1. strontium-doped ZrO₂ in the polar Pca2_1 phase, Sr on 3.12% of cation sites with compensating V_O on 1.56% of O sites, (111) film at -1% biaxial strain, one quasi-random Zr31SrO63 cell, single domain, axis 1 the long one and 3 along the polarization as counted from fluorite: r²SCAN (remark: not checked against measurements) elastic stiffness C11 365 GPa, elastic stiffness C22 368 GPa, elastic stiffness C33 365 GPa, elastic stiffness C23 123 GPa, elastic stiffness C13 113 GPa, elastic stiffness C12 144 GPa
2. dysprosium-doped ZrO₂ in the polar Pca2_1 phase, Dy on 12.5% of cation sites with compensating V_O on 3.12% of O sites, stress-free, one quasi-random Zr28Dy4O62 cell, single domain, axis 1 the long one and 3 along the polarization as counted from fluorite: r²SCAN (remark: not checked against measurements; a more distorted form of the stress-free polar phase is lower) elastic stiffness C11 327 GPa, elastic stiffness C22 359 GPa, elastic stiffness C33 372 GPa, elastic stiffness C23 130 GPa, elastic stiffness C13 111 GPa, elastic stiffness C12 135 GPa
3. wz-AlN:Li,Si with 8.33% Li and 16.7% Si as percentages of all cation sites, stress-free, one quasi-random Al36Si8Li4N48 cell, single domain: PBEsol (remark: not checked against measurements) elastic stiffness C11 353 GPa, elastic stiffness C12 123 GPa, elastic stiffness C13 97 GPa, elastic stiffness C33 340 GPa, elastic stiffness C44 105 GPa
4. wurtzite Al₀.₇₅Sc₀.₂₅N with Mg on 18.8% of the cation sites and compensating vacancies on 6.25% of the N sites, stress-free, one quasi-random Al27Sc12Mg9N45 cell, single domain: r²SCAN+rVV10 (remark: not checked against measurements) elastic stiffness C11 255 GPa, elastic stiffness C12 133 GPa, elastic stiffness C13 113 GPa, elastic stiffness C33 77 GPa, elastic stiffness C44 98 GPa
5. polar Pca2₁ ZrO₂ with cation-site fractions of 6.25% La and 6.25% Ta, (001) film at -2% biaxial strain, one quasi-random Zr28La2Ta2O64 cell, single domain, axis 1 the long one and 3 along the polarization as counted from fluorite: r²SCAN+rVV10 (remark: not checked against measurements) elastic stiffness C11 416 GPa, elastic stiffness C22 387 GPa, elastic stiffness C33 386 GPa, elastic stiffness C23 149 GPa, elastic stiffness C13 138 GPa, elastic stiffness C12 189 GPa
6. Ti-doped polar orthorhombic ZrO₂ (Pca2₁) with Ti on 6.25% of cation sites, (001) film at +2% biaxial strain, one quasi-random Zr30Ti2O64 cell, single domain, axis 1 the long one and 3 along the polarization as counted from fluorite: LDA (remark: not checked against measurements) elastic stiffness C11 253 GPa, elastic stiffness C22 350 GPa, elastic stiffness C33 335 GPa, elastic stiffness C23 105 GPa, elastic stiffness C13 74 GPa, elastic stiffness C12 73 GPa
7. polar orthorhombic (Pca21) ZrO2 with Ce on 6.25% of the cation sites, (111) film at +2% biaxial strain, one quasi-random Zr30Ce2O64 cell, single domain, axis 1 the long one and 3 along the polarization as counted from fluorite: LDA (remark: not checked against measurements) elastic stiffness C11 333 GPa, elastic stiffness C22 375 GPa, elastic stiffness C33 365 GPa, elastic stiffness C23 125 GPa, elastic stiffness C13 105 GPa, elastic stiffness C12 131 GPa
8. polar orthorhombic (Pca21) Hf0.75Zr0.25O2 with Al on 12.5% of the cation sites and compensating vacancies on 3.12% of the O sites, stress-free, one quasi-random Hf21Zr7Al4O62 cell, single domain, axis 1 the long one and 3 along the polarization as counted from fluorite: PBEsol (remark: not checked against measurements) elastic stiffness C11 259 GPa, elastic stiffness C22 351 GPa, elastic stiffness C33 335 GPa, elastic stiffness C23 117 GPa, elastic stiffness C13 69 GPa, elastic stiffness C12 108 GPa
9. wz-AlN:Mg,Hf with 25% Mg and 25% Hf as percentages of all cation sites, stress-free, one quasi-random Al24Mg12Hf12N48 cell, single domain: r²SCAN+rVV10 (remark: not checked against measurements) elastic stiffness C11 276 GPa, elastic stiffness C12 139 GPa, elastic stiffness C13 129 GPa, elastic stiffness C33 157 GPa, elastic stiffness C44 99 GPa
10. erbium-doped Hf₀.₅Zr₀.₅O₂ in the polar Pca2_1 phase, Er on 18.8% of cation sites with compensating V_O on 4.69% of O sites, stress-free, one quasi-random Hf13Zr13Er6O61 cell, single domain, axis 1 the long one and 3 along the polarization as counted from fluorite: r²SCAN+rVV10 (remark: not checked against measurements; the polar phase is strongly distorted; a more distorted form of the stress-free polar phase is lower) elastic stiffness C11 346 GPa, elastic stiffness C22 386 GPa, elastic stiffness C33 373 GPa, elastic stiffness C23 129 GPa, elastic stiffness C13 108 GPa, elastic stiffness C12 140 GPa
11. polar Pca2₁ Hf₀.₅Zr₀.₅O₂ with cation-site fractions of 12.5% Al and 12.5% Nb, stress-free, one quasi-random Hf12Zr12Al4Nb4O64 cell, single domain, axis 1 the long one and 3 along the polarization as counted from fluorite: r²SCAN+rVV10 (remark: not checked against measurements) elastic stiffness C11 230 GPa, elastic stiffness C22 363 GPa, elastic stiffness C33 350 GPa, elastic stiffness C23 116 GPa, elastic stiffness C13 46 GPa, elastic stiffness C12 87 GPa
12. wz-ZnO:Li,B with 25% Li and 25% B as percentages of all cation sites, stress-free, one quasi-random Zn24Li12B12O48 cell, single domain: PBEsol (remark: not checked against measurements) elastic stiffness C11 147 GPa, elastic stiffness C12 70 GPa, elastic stiffness C13 55 GPa, elastic stiffness C33 115 GPa, elastic stiffness C44 39 GPa
13. wurtzite-structure Al₀.₆₇Sc₀.₃₃N with 16.7% of its cation sites occupied by La, (0001) film at 0% biaxial strain, one quasi-random Al24Sc16La8N48 cell, single domain: LDA (remark: not checked against measurements) elastic stiffness C11 204 GPa, elastic stiffness C12 130 GPa, elastic stiffness C13 119 GPa, elastic stiffness C33 186 GPa, elastic stiffness C44 70 GPa
14. Si,C-codoped wurtzite Al₀.₇₅Sc₀.₂₅N with 2.08% of the cation sites occupied by Si and 2.08% of the anion sites by C, stress-free, one quasi-random Al35Sc12SiCN47 cell, single domain: PBEsol (remark: not checked against measurements) elastic stiffness C11 313 GPa, elastic stiffness C12 147 GPa, elastic stiffness C13 128 GPa, elastic stiffness C33 221 GPa, elastic stiffness C44 99 GPa
15. wurtzite-structure GaN with 16.7% of its cation sites occupied by Lu, stress-free, one quasi-random Ga40Lu8N48 cell, single domain: PBEsol (remark: not checked against measurements) elastic stiffness C11 287 GPa, elastic stiffness C12 128 GPa, elastic stiffness C13 110 GPa, elastic stiffness C33 280 GPa, elastic stiffness C44 76 GPa
16. polar orthorhombic (Pca21) HfO2 with Y on 6.25% of the cation sites and Nb on 6.25% of the cation sites, (001) film at -2% biaxial strain, one quasi-random Hf28Y2Nb2O64 cell, single domain, axis 1 the long one and 3 along the polarization as counted from fluorite: r²SCAN (remark: not checked against measurements) elastic stiffness C11 453 GPa, elastic stiffness C22 418 GPa, elastic stiffness C33 428 GPa, elastic stiffness C23 153 GPa, elastic stiffness C13 139 GPa, elastic stiffness C12 194 GPa
17. Pca21-phase Hf₀.₅Zr₀.₅O₂ doped with 3.12% Y and 3.12% Gd (cation-site basis) and containing 1.56% compensating O vacancies (O-site basis), stress-free, one quasi-random Hf15Zr15YGdO63 cell, single domain, axis 1 the long one and 3 along the polarization as counted from fluorite: r²SCAN+rVV10 (remark: not checked against measurements) elastic stiffness C11 374 GPa, elastic stiffness C22 381 GPa, elastic stiffness C33 375 GPa, elastic stiffness C23 125 GPa, elastic stiffness C13 115 GPa, elastic stiffness C12 148 GPa
18. polar orthorhombic (Pca21) HfO2 with Y on 6.25% of the cation sites and compensating vacancies on 1.56% of the O sites, (001) film at +2% biaxial strain, one quasi-random Hf30Y2O63 cell, single domain, axis 1 the long one and 3 along the polarization as counted from fluorite: PBEsol (remark: not checked against measurements) elastic stiffness C11 253 GPa, elastic stiffness C22 352 GPa, elastic stiffness C33 341 GPa, elastic stiffness C23 107 GPa, elastic stiffness C13 76 GPa, elastic stiffness C12 82 GPa
19. wurtzite AlN with Zn on 16.7% of the cation sites and Ti on 16.7% of the cation sites, (0001) film at -2% biaxial strain, one quasi-random Al32Zn8Ti8N48 cell, single domain: r²SCAN+rVV10 (remark: not checked against measurements) elastic stiffness C11 367 GPa, elastic stiffness C12 166 GPa, elastic stiffness C13 128 GPa, elastic stiffness C33 354 GPa, elastic stiffness C44 88 GPa
20. polar orthorhombic (Pca21) ZrO2 with Mg on 3.12% of the cation sites and compensating vacancies on 1.56% of the O sites, (001) film at -3% biaxial strain, one quasi-random Zr31MgO63 cell, single domain, axis 1 the long one and 3 along the polarization as counted from fluorite: r²SCAN (remark: not checked against measurements) elastic stiffness C11 439 GPa, elastic stiffness C22 380 GPa, elastic stiffness C33 416 GPa, elastic stiffness C23 160 GPa, elastic stiffness C13 137 GPa, elastic stiffness C12 209 GPa
21. scandium-doped ZrO₂ in the polar Pca2_1 phase, Sc on 6.25% of cation sites with compensating V_O on 1.56% of O sites, (001) film at +1% biaxial strain, one quasi-random Zr30Sc2O63 cell, single domain, axis 1 the long one and 3 along the polarization as counted from fluorite: r²SCAN+rVV10 (remark: not checked against measurements) elastic stiffness C11 317 GPa, elastic stiffness C22 369 GPa, elastic stiffness C33 362 GPa, elastic stiffness C23 117 GPa, elastic stiffness C13 95 GPa, elastic stiffness C12 114 GPa
22. wurtzite-structure AlN with 25% of its cation sites occupied by Sc, stress-free, one quasi-random Al36Sc12N48 cell, single domain: PBEsol elastic stiffness C11 313 GPa, elastic stiffness C12 146 GPa, elastic stiffness C13 128 GPa, elastic stiffness C33 224 GPa, elastic stiffness C44 99 GPa
23. wz-GaN:Mg,Si with 8.33% Mg and 8.33% Si as percentages of all cation sites, stress-free, one quasi-random Ga40Mg4Si4N48 cell, single domain: r²SCAN (remark: not checked against measurements) elastic stiffness C11 350 GPa, elastic stiffness C12 128 GPa, elastic stiffness C13 94 GPa, elastic stiffness C33 376 GPa, elastic stiffness C44 95 GPa
24. Ca,O-codoped wurtzite Al₀.₇₅Sc₀.₂₅N with 2.08% of the cation sites occupied by Ca and 2.08% of the anion sites by O, stress-free, one quasi-random Al35Sc12CaN47O cell, single domain: HSE06 (remark: not checked against measurements) elastic stiffness C11 322 GPa, elastic stiffness C12 146 GPa, elastic stiffness C13 129 GPa, elastic stiffness C33 239 GPa, elastic stiffness C44 103 GPa
25. wurtzite AlN with Ca on 12.5% of the cation sites and compensating vacancies on 4.17% of the N sites, stress-free, one quasi-random Al42Ca6N46 cell, single domain: r²SCAN+rVV10 (remark: not checked against measurements) elastic stiffness C11 297 GPa, elastic stiffness C12 121 GPa, elastic stiffness C13 103 GPa, elastic stiffness C33 281 GPa, elastic stiffness C44 97 GPa
26. zinc-doped Hf₀.₅Zr₀.₅O₂ in the polar Pca2_1 phase, Zn on 9.38% of cation sites with compensating V_O on 4.69% of O sites, stress-free, one quasi-random Zr15Hf14Zn3O61 cell, single domain, axis 1 the long one and 3 along the polarization as counted from fluorite: HSE06 (remark: not checked against measurements; linear only in small strains) elastic stiffness C11 323 GPa, elastic stiffness C22 363 GPa, elastic stiffness C33 366 GPa, elastic stiffness C23 120 GPa, elastic stiffness C13 98 GPa, elastic stiffness C12 127 GPa
27. O-doped wurtzite AlN with O on 6.25% of anion sites and charge-compensating vacancies on 2.08% of cation sites, (0001) film at +1% biaxial strain, Al47N45O3 cell, single domain: PBEsol (remark: not checked against measurements) elastic stiffness C11 345 GPa, elastic stiffness C12 117 GPa, elastic stiffness C13 104 GPa, elastic stiffness C33 307 GPa, elastic stiffness C44 110 GPa
28. yttrium-doped ZrO₂ in the polar Pca2_1 phase, Y on 6.25% of cation sites with compensating V_O on 1.56% of O sites, (111) film at +2% biaxial strain, one quasi-random Zr30Y2O63 cell, single domain, axis 1 the long one and 3 along the polarization as counted from fluorite: r²SCAN+rVV10 (remark: not checked against measurements) elastic stiffness C11 287 GPa, elastic stiffness C22 359 GPa, elastic stiffness C33 361 GPa, elastic stiffness C23 111 GPa, elastic stiffness C13 80 GPa, elastic stiffness C12 104 GPa
29. wurtzite Al0.75Sc0.25N with Mg on 4.17% of the cation sites and Si on 4.17% of the cation sites, stress-free, one quasi-random Al32Sc12Si2Mg2N48 cell, single domain: PBEsol (remark: not checked against measurements) elastic stiffness C11 306 GPa, elastic stiffness C12 144 GPa, elastic stiffness C13 126 GPa, elastic stiffness C33 220 GPa, elastic stiffness C44 97 GPa
30. polar orthorhombic (Pca21) HfO2 with Y on 6.25% of the cation sites and Ta on 6.25% of the cation sites, (001) film at -2% biaxial strain, one quasi-random Hf28Y2Ta2O64 cell, single domain, axis 1 the long one and 3 along the polarization as counted from fluorite: r²SCAN+rVV10 (remark: not checked against measurements) elastic stiffness C11 471 GPa, elastic stiffness C22 422 GPa, elastic stiffness C33 429 GPa, elastic stiffness C23 155 GPa, elastic stiffness C13 147 GPa, elastic stiffness C12 205 GPa
31. wurtzite Al0.67Sc0.33N with Hf on 4.17% of the cation sites and C on 4.17% of the anion sites, stress-free, one quasi-random Al30Sc16Hf2C2N46 cell, single domain: r²SCAN (remark: not checked against measurements) elastic stiffness C11 305 GPa, elastic stiffness C12 152 GPa, elastic stiffness C13 130 GPa, elastic stiffness C33 196 GPa, elastic stiffness C44 107 GPa
32. Pca21-phase Hf₀.₅Zr₀.₅O₂ doped with 6.25% La and 6.25% Al (cation-site basis) and containing 3.12% compensating O vacancies (O-site basis), stress-free, one quasi-random Hf14Zr14La2Al2O62 cell, single domain, axis 1 the long one and 3 along the polarization as counted from fluorite: r²SCAN (remark: not checked against measurements; the polar phase is strongly distorted) elastic stiffness C11 276 GPa, elastic stiffness C22 358 GPa, elastic stiffness C33 360 GPa, elastic stiffness C23 124 GPa, elastic stiffness C13 92 GPa, elastic stiffness C12 112 GPa